First-principles data

tetragonal hafnium(IV) silicate (space group I4_1/amd), interstitial As atom (As_i) by DD-RSH-CAM → transition level (+3/+5) above Ev 3.20 eV, transition level (+3/+5) below Ec 5.71 eV, transition level (+1/+3) above Ev 4.46 eV, transition level (+1/+3) below Ec 4.45 eV, donor level (0/+1) above Ev 5.28 eV, donor level (0/+1) below Ec 3.64 eV
AgMgNiF6 (space group C2/c), (010) surface, ending in Mg over 2 F and NiF2, from the bulk band edges by r2SCAN+U → ionization potential (IP) 6.85 eV
β-HgS (space group F-43m), interstitial H, in the growth that favours it most by r2SCAN+rVV10 with HSE06 band edges → energy of formation for net charge +1 with the electron chemical potential at the VBM 0.17 eV, energy of formation for net charge 0 with the electron chemical potential at the VBM 0.56 eV
tetragonal Li2Y5In9 (space group P4/nmm), neutral vacant In site (Va_In), Wyckoff 2c, x = 0.25, y = 0.25, z = 0.88, indium-rich by r²SCAN → defect formation energy 1.25 eV
(100) triclinic Cs(C2HO4)(C2H2O4)·2H2O surface (space group P-1), H (out of CsH2) termination above HO, from the bulk band edges by r2SCAN+rVV10 → E_vac − E_CBM 2.78 eV
MgZn2(AsO4)2 (space group P21/c), V on Mg's site by r2SCAN with HSE06 band edges (remark: further charges may be stable) → N_unpaired (q = +3) 0.00, N_unpaired (q = +2) 1, N_unpaired (q = +1) 2, N_unpaired (q = 0) 3, N_unpaired (q = -2) 1
monoclinic ordered Hf0.5Zr0.5O2 (space group Pc), defect pair of an interstitial H atom and a C dopant on an O site (H_i–C_O), compositionally ordered alloy by HSE06 (remark: the host may rearrange around C_O–H_i(+7); C_O–H_i(+7) may not be converged) → net spin magnetic moment ms at defect charge +7 0 Bohr magnetons
triclinic Rb2In2(Te4O10)(TeO3)2 (space group P-1), Ba dopant on a Rb site (Ba_Rb), under the most favorable growth conditions for the defect by r2SCAN with HSE06 band edges → energy of formation for net charge +1 with the electron chemical potential at the VBM -1.98 eV, energy of formation for net charge -1 with the electron chemical potential at the VBM 4.48 eV
(100) cubic ScNi2 surface (space group Fd-3m), a half layer of Sc termination above 2 Ni by r²SCAN → mean tensile surface stress (τ11 + τ22)/2 1.7 N/m
lithium niobite (LiNbO2), (0001) facet, a half layer of Li termination above O, from the bulk band edges by r²SCAN (remark: The ionisation energy lies outside the usual range, so it may be wrong) → ionization potential (IP) 1.24 eV
Cu2CdGeTe2Se2 (space group C2), F on Te's site by r2SCAN+rVV10 with HSE06 band edges (remark: further charges may be stable) → transition level (-1/+1) above Ev 0.47 eV, transition level (-1/+1) below Ec 0.31 eV
(01-12) rhombohedral Rb2PbCr2O8 surface (space group R-3m), O termination above Rb by r²SCAN → E_CBM − ESS (lowest unoccupied surface state) 0.14 eV, mean tensile surface stress (τ11 + τ22)/2 0.7 N/m